Calculated properties

* MgO, fluorine-fluorine pair (F_{O}–F_{O}), charge +1, spin 1/2, about D2h symmetry, nucleus: O with 6 Mg at 2.09 to 2.14 Å, 2.09 Å from the atom with the most spin, mean of 4 alike: PBEsol on HSE06 geometries (remark: this charge is never the stable one) isotropic part of the ¹⁷O hyperfine tensor -74.0 MHz, anisotropic ¹⁷O hyperfine coupling constant b (A∥ = a + 2b) -2.04 MHz, net unpaired spin inside the atomic Voronoi polyhedron 0.028 electrons
* SiH₃Cl(ads) → SiH₂Cl(ads) + H(ads) on TaSi₂(10-12) (Si termination, Br precoverage 7.9 nm⁻²), supercell area of 1.53 nm²: r2SCAN+rVV10//rev-vdW-DF2 (remark: the same calculation in rev-vdW-DF2 missed its lab check on clean surfaces' barriers; the layer has a lower arrangement that the search missed; the surface itself rearranges; may include a further rebuilding of the surface; it binds differently on the clean surface) coverage-induced shift of the transition-state energy from its clean-surface value, both relative to the gas phase 1.81 eV
* an extra N atom in amorphous Ta4N, mean over cells, without zero-point energy: PBEsol on rescaled r2SCAN geometries (remark: not checked against measurements; a learned potential made the glass) solution energy E_sol at the lowest-energy site (per atom, referenced to N₂ gas) -2.94 eV
* hexagonal La₂O₃, germanium-germanium pair (Ge_{La}–Ge_{La}), q = 0: DFT-r2SCAN (remark: such values missed their lab check, which had only other elements) ΔE_B(La 3d) relative to the perfect crystal (initial state, mean of 2 atoms 3.3 Å from the defect centre) 0.15 eV, La 3d E_B(defective) − E_B(pristine) in the initial-state picture for an atom 5.0 Å from the defect centre 0.15 eV
* H-passivated Ge(111), neutral In atom on Ge's site, 1.25 nm² supercell: r2SCAN+rVV10 (remark: this method missed its lab check) E_seg, L8 → L1 (negative if favorable) 0.10 eV, layer-8-to-layer-2 segregation energy, negative if favored -0.02 eV, segregation energy E(L3) − E(L8) -0.07 eV, segregation energy from the eighth atomic layer to the fourth atomic layer (negative if favourable) 0.01 eV, segregation energy from the eighth atomic layer to the top atomic layer, with that site's H gone to the gas as ½ H₂ (negative if favourable) 0.11 eV
* monoclinic HfO2 [P21/c], Ti on Hf's site next to interstitial H, net spin 1 μB at charge -2 and 2 μB at charge -3: DFT-r2SCAN (remark: the pair isn't bound at some charges; one charge would lose its carrier to a band; the host also self-traps holes; such values missed their lab check) PL FWHM (0 K, hole capture, initial charge -3) 0.51 eV
* beta-Ga₂O₃ [C2/m, no. 12], vacancy-nitrogen pair (V_{Ga}–N_{O}), Ga site with 4 O neighbours at a mean 1.84 Å and O site with 3 Ga neighbours at a mean 1.87 Å, magnetic moment 0 μ_B at q = +2 and 1 μ_B at q = +1: r2SCAN + one-dimensional multiphonon theory with HSE06 coupling (remark: one charge is never the lowest (negative U); the same atoms are lower as another defect; it has rearranged away from the named sites; from an extrapolated curve; such values missed their lab check badly, and real capture can be far faster) direct multiphonon electron capture cross-section at 300 K, charge state +2 1.6e-14 cm²
* zinc-blende InP [F-43m], Si on In's site next to a vacancy of In, charge -1, spin 1/2, about C1 symmetry, nucleus: P with 3 In at 2.55 to 2.56 Å, with the most spin: DFT-HSE06 net unpaired spin inside the atomic Voronoi polyhedron 0.746 electrons, s-orbital spin population in the atom's PAW sphere 0.022 electrons, net p-electron spin within the atom's projector augmented-wave sphere 0.371 electrons, d-orbital spin population in the atom's PAW sphere -0.001 electrons
* Si, sulfur-bismuth pair (S_{Si}–Bi_{Si}), charge +1, C3v symmetry, atom: the defect's S, with 3 Si as neighbours: RPBE at r2SCAN's lattice highest single-atom vibrational wavenumber in a 64-site cell with one k-point and all other atoms frozen 288 cm^-1
* 4H-CSi, scandium-phosphorus pair (Sc_{Si}–P_{C}), 4H polytype, charge +1, spin 1/2, on the quasi-cubic site of C and the quasi-cubic site of Si, about Cs symmetry, nucleus: P with 3 Si at 2.14 to 2.16 Å and 1 Sc at 2.43 Å, part of the defect, 3.32 Å from the atom with the most spin: DFT-HSE06 net unpaired spin inside the atomic Voronoi polyhedron 0.006 electrons, net p-electron spin within the atom's projector augmented-wave sphere 0.003 electrons, d-orbital spin population in the atom's PAW sphere 0.001 electrons
* anatase TiO₂ supercell of 16 formula units with 1 Y and 1 P substituting for Ti, lowest-energy configuration found, zero stress, space group Pm, axes of the ideal anatase cell with a ≤ b: DFT (LDA) (remark: not checked against measurements; the cell is polar, so this may be a frozen ferroelectric's response; includes local shifts around the defects) ionic polarisation using formal charges 6.3 μC cm⁻²
* hydroxylated α-cristobalite SiO₂(101) (single silanols, 4.9 OH/nm²), band of the antisymmetric C-H stretch of CH3 bonded to Si (6 modes per cell) at the reacting site before the step O-SiMe3* + MoO2Cl2 → O-MoO2Cl* + SiMe3Cl (earlier: SiMe3(NMe2) binds at O-H and loses NMe2 as HNMe2), 1.6 nm² surface cell: rev-vdW-DF2 bond length averaged over the stretching bonds 1.103 Å
* romarchite (OSn), nitrogen-fluorine pair (N_{O}–F_{O}), charge 0, atom: N with 4 Sn at 2.16 to 2.20 Å, 1 F at 2.75 Å and 3 O at 2.78 Å, part of the defect: DFT-r2SCAN ground-state q_Bader(N) -1.57 e
* theta-Al2O3 [C2/m], Mg on Al's site, charge +1, spin 1, on the Al site with 6 O at a mean 1.93 Å, about Cs symmetry, nucleus: Al with 6 O at 1.87 to 1.97 Å, 1.97 Å from the atom with the most spin, mean of 2 alike: DFT-HSE06 quadrupole coupling constant C_Q(²⁷Al) 4.65 MHz, quadrupole asymmetry parameter 0.21, net unpaired spin inside the atomic Voronoi polyhedron -0.007 electrons, s-orbital spin population in the atom's PAW sphere -0.002 electrons, net p-electron spin within the atom's projector augmented-wave sphere -0.004 electrons, d-orbital spin population in the atom's PAW sphere -0.002 electrons
* beta-Si3N4 [P63/m], Mg on Si's site next to interstitial H, net spin 1 μB at charge -2 and 0 μB at charge -3: DFT-r2SCAN (remark: one charge is never the lowest (negative U); it has rearranged away from the named sites; the pair isn't bound at some charges) offset ΔQ of the potential energy curve minima for charge states -2 and -3 3.09 amu^½ Å, largest shift in atomic position between the relaxed -2 and -3 charge states 0.73 Å
* bare Al(111) substrate, ordered monolayer of the carboxylic acid C13H10O2 (R-COOH → RCOO* + ½ H2, R = biphenyl-4-yl), 4.15 molecules/nm², 2 per cell: rev-vdW-DF2 (remark: not checked against measurements) work function of the surface without the monolayer 4.24 eV
* one oxygen atom introduced into the amorphous Mo₃₆Si₁₈N₄₆ structure, in one cell, at the most stable site, with nearby atoms Si 1.65, Mo 2.03, Mo 2.08 Å away, without zero-point energy: PBEsol on rescaled r2SCAN geometries (remark: not checked against measurements; a learned potential made the glass) energy change per atom on dissolving from triplet O₂ gas into the most stable site -2.92 eV
* hydrogenated amorphous silicon carbonitride (a-SiCN:H, 21 at.% H, Si₄₆N₃₂C₂₆H₂₈ cell), reaction Si-C + H2 → Si-H + H-C of one molecule with one Si-C bond, lowest value found among bonds of this type: r2SCAN on r2SCAN+rVV10 geometries (remark: the same calculation in r2SCAN+rVV10 missed its lab check on reaction energies; the glass is a bond-switching model; this glass's gap and easiest reactions may be those of defects) reaction energy relative to the gas-phase molecule and the pristine glass (negative = exothermic) -1.42 eV
* bulk GaAs (F-43m) in which 3.12% of the gallium sites are occupied by zirconium (impurity density 6.9×10²⁰ cm⁻³), periodically doped with neutral impurities, r2SCAN cell parameters from before doping, excluding SOC: TASK on r2SCAN geometries (remark: not checked against measurements; one dopant per cell can't show mixed charge states) number of free carriers each dopant contributes to the host bands 0.00
* S₂Sn [P-3m1, no. 164], 1T polytype, pulled in tension in the [0001] direction, other stresses relaxed: rev-vdW-DF2 (remark: the same calculation in r2SCAN+rVV10 missed its lab check) ideal tensile strength (ITS, first local maximum in true stress) 1.34 GPa
* (111) surface of germanium with every outermost atom terminated by a single hydrogen atom, etch step Cl2(g) → Cl (on a further Ge) + Cl (on the site's neighbour Ge), with the surface's Ge-Ge and Ge-Ge parted, and Ge-H formed (the first reaction of Cl2 near the Ge-Ge back bond of (*Ge)3GeH), cell area 1.25 nm²: rev-vdW-DF2//r2SCAN+rVV10 (remark: not checked against measurements) adsorption energy of the pre-reaction complex (negative if exothermic) -0.33 eV, reaction energy ΔE_r (product relative to isolated reactants) -1.14 eV
* a-In-Ga-O (cation ratio In:Ga = 3:1), O atom (bonded to 4 In at 2.12 to 2.24 Å), defect-free quenched configuration #6: LAK on r2SCAN geometries (remark: such values missed their lab check; a learned potential made the glass; the sign means little, as η is near 1) ¹⁷O NMR quadrupolar coupling parameter C_Q 1.28 MHz
* F in place of one Ni atom 1.7 Å below the ferromagnetic Ni(100) surface: rev-vdW-DF2 (remark: this method missed its lab check on pure metals; metastable, as the impurity lies over 1 eV lower away from the site) substitution energy with F referenced to HF(g) − ½ H₂(g) and Ni to ferromagnetic bulk Ni 3.02 eV, ΔE_seg (this site minus the equivalent site at 5.2 Å depth) 0.05 eV
* Ru [P6₃/mmc, no. 194], C-H pair (interstitial C and interstitial H), supercell of 96 sites, d(C–H) = 2.74 Å, 2 host neighbors in common, CN(C–Ru) = 6, CN(H–Ru) = 6: DFT-r2SCAN V_rel(pair) − ΣV_rel(isolated defects) -0.1 Å3, largest shift in position of any host atom 0.11 Å, C Bader charge -0.84 e, shortest C-Ru interatomic distance 1.99 Å, H Bader charge -0.20 e, shortest H-Ru interatomic distance 1.91 Å
* gaseous SnCl3I, name: trichloroiodotin: binary-encounter-Bethe (BEB) theory on G0W0 levels//ωB97X-D3(BJ) (remark: not checked against measurements) total electron-impact ionization cross section at 12 eV 0.401 Å², total electron-impact ionization cross section at 15 eV 3.16 Å², total electron-impact ionization cross section at 20 eV 8.00 Å², total electron-impact ionization cross section at 30 eV 14.0 Å², total electron-impact ionization cross section at 50 eV 18.1 Å², total electron-impact ionization cross section at 70 eV 18.4 Å²
* monoclinic O₂Zr [P2₁/c, no. 14], vacancy-germanium pair (V_{O}–Ge_{Zr}), charge -1, spin 1/2, on the O site with 3 Zr at a mean 2.09 Å, about C1 symmetry, nucleus: Zr with 6 O at 2.03 to 2.19 Å, 3.5 Å from the atom with the most spin: DD-PBE0 on HSE06 geometries quadrupolar coupling constant of ⁹¹Zr -66.8 MHz, net unpaired spin inside the atomic Voronoi polyhedron 0.077 electrons
* rutile GeO₂, silicon-gallium pair (Si_{Ge}–Ga_{Ge}), charge 0, spin 1/2, about Cs symmetry, nucleus: Ge with 6 O at 1.87 to 1.92 Å, 4.27 Å from the atom with the most spin, mean of 2 alike: DFT-HSE06 (remark: the isotropic part lacks core polarization) isotropic component of the germanium-73 hyperfine tensor 1.84 MHz, ⁷³Ge axial hyperfine parameter b (defined by A∥ = a + 2b) -0.10 MHz
* indium interstitial near the heterointerface of an amorphous Al₂O₃ film on amorphous InGa₃Zn₂O₈, 1.7 Å into the amorphous InGa3Zn2O8 from interface 1, bonded to 5 O at charge +3, bonded to 3 O + 1 Zn at charge +1, Fermi level at the VBM of amorphous InGa3Zn2O8, against tetragonal In: HISS (remark: one site in one model; not converged with the cell's size; a hybrid's energy for a metal is a doubtful reference; not checked against measurements) E^f (q = +2) -5.21 eV
* Ge-Ge bond cleavage by HF in the germanium cluster model Ge(OH)₂F-GeH₃ in water, 1 M etchant, 3 more waters treated explicitly, associative channel, distinct from the lowest-lying path found: ωB97M-V/C-PCM//B3LYP-D4 (remark: this method missed its lab check; the vibrations don't confirm a saddle; ωB97M-V's barriers for Ge and SiGe are far above those from measured etch rates) activation free energy at 25 °C (largest rise from the reactants or any earlier minimum) 182.5 kJ mol⁻¹
* WO₂Cl₂* → WOCl₂* + O* on the Si-terminated tetragonal WSi₂(112) surface with 4.0 N(CH₃)₂/nm² preadsorbed, supercell area of 1.24 nm²: rev-vdW-DF2 (remark: the surface itself rearranges; the layer rearranges into a higher form than its reference, and a lower one may exist) breaking W-O bond distance at the TS 2.99 Å, ν‡ (magnitude of the imaginary frequency, fixed slab) 49 cm^-1, Bader charge on the adsorbate in the transition state (net) -2.67 e, E_ZPE(TS) − E_ZPE(IS) -0.03 eV
* adsorbate-free Mo(110), band of the C-C stretch of CH3 bonded to C (mixed with the C-C stretch of C bonded to three C and Ru; the lower in wavenumber of 2 such; one mode per cell) at the reacting site after the step Ru(dmbd)(CO)3 → Ru(dmbd)(CO)2* + CO* (dmbd = 2,3-dimethylbutadiene), 1.1 nm² surface cell: DFT-PBEsol (remark: the product may have lower forms) bond length averaged over the stretching bonds 1.495 Å
* amorphous InGaZnO₄, O atom (bonded to 2 Ga and 1 Zn; to 3 Ga and 1 Zn without the defect; 2.66 Å from the defect) at an O vacancy holding one H (charge -1; as H on metal; the missing O was bonded to 1 In, 2 Ga and 1 Zn; nearest metals Zn at 1.9 Å, Ga at 1.9 Å, In at 2.5 Å, Ga at 2.9 Å and Ga at 3.1 Å): LAK on r2SCAN geometries (remark: such values missed their lab check; a learned potential made the glass; it may ionize in a larger cell; metals trap two of the electrons, and in HSE06 such forms are almost never as stable as charge +1; includes a lasting rearrangement of the glass) ¹⁷O NMR quadrupolar coupling parameter C_Q 3.85 MHz